Co₂NiSi₆ in No. 71, (100) surface plane, d_slab = 7.6 Å by DFT-PBE → average nearest-neighbor distance 2.326 Å, extent of the slab's atomic coordinates along the surface normal 5.875 Å, smallest interatomic separation 2.297 Å
WSTe in No. 186, sheet, 3-layer by PBE+D3(BJ) → average nearest-neighbor distance 2.524 Å, thickness d from the bottommost to the topmost atom 16.34 Å, mean spacing of neighbouring layers 6.467 Å
CsBSe₃ in No. 14, (001) surface plane, d_slab = 11.8 Å by DFT-PBEsol → average nearest-neighbor distance 2.339 Å, extent of the slab's atomic coordinates along the surface normal 12.57 Å, smallest interatomic separation 1.879 Å
fluorite-type CoSi₂ in No. 225, (111) surface plane, d_slab = 15.4 Å by DFT-PBEsol → average nearest-neighbor distance 2.294 Å, extent of the slab's atomic coordinates along the surface normal 13.64 Å, smallest interatomic separation 2.273 Å
MnCo₂Ni in No. 25, (110) surface plane, d_slab = 6.1 Å by DFT-PBE → average nearest-neighbor distance 2.429 Å, extent of the slab's atomic coordinates along the surface normal 4.613 Å, smallest interatomic separation 2.359 Å
NbWO₄ in No. 119, (100) surface plane, d_slab = 8.0 Å by DFT-PBE → average nearest-neighbor distance 1.942 Å, extent of the slab's atomic coordinates along the surface normal 7.463 Å, smallest interatomic separation 1.850 Å
rock-salt ScSe in No. 225, (001) surface plane, d_slab = 13.5 Å by DFT-PBEsol → average nearest-neighbor distance 2.648 Å, extent of the slab's atomic coordinates along the surface normal 11.34 Å, smallest interatomic separation 2.565 Å
FeB-type TiSi in No. 62, (100) surface plane, d_slab = 6.5 Å by DFT-PBEsol → average nearest-neighbor distance 2.431 Å, extent of the slab's atomic coordinates along the surface normal 4.811 Å, smallest interatomic separation 2.368 Å
TiVS₄ in No. 10, sheet, thickness 1 layer by PBE+D3(BJ) → average nearest-neighbor distance 2.365 Å, thickness d from the bottommost to the topmost atom 2.944 Å, a-axis lattice constant 3.247 Å, lattice parameter b 5.628 Å
Ba₂ZrSnP₂Cl₂, sheet by DFT-PBEsol → average nearest-neighbor distance 2.753 Å, thickness d from the bottommost to the topmost atom 4.694 Å, mean Sn–neighbor distance (3 nearest neighbors) 2.865 Å, mean Zr–neighbor distance (3 nearest neighbors) 2.484 Å
NiCu₂ in No. 71, (100) surface plane, d_slab = 3.7 Å by DFT-PBEsol → average nearest-neighbor distance 2.387 Å, extent of the slab's atomic coordinates along the surface normal 2.406 Å, smallest interatomic separation 2.252 Å
LiSi₂N₃ in No. 36, (110) surface plane, d_slab = 4.6 Å by DFT-PBE → average nearest-neighbor distance 1.731 Å, extent of the slab's atomic coordinates along the surface normal 3.614 Å, smallest interatomic separation 1.653 Å